DFT results

At the PBE level, the (11-20) surface of ordered InP0.6As0.4 [R3m, no. 160] (4.3 Å thin film) shows an ionization potential of 5.3 eV. At the PBEsol level, the (11-20) surface of In2AlAs2Sb [P3m1] (6.5 Å film) shows an ionization potential of 5.0 eV. According to PBE+D3, the (010) surface of ordered Sn0.5Si0.5O2 [Cmmm, no. 65] (12.9 Å thin film) has an ionization potential of 7.3 eV. According to r2SCAN, a Hg_{In} center in a sheet of ordered In0.25Ga0.75Se (site fraction 1/4) (remark: doubtful) has an ionization potential of 5.7 eV.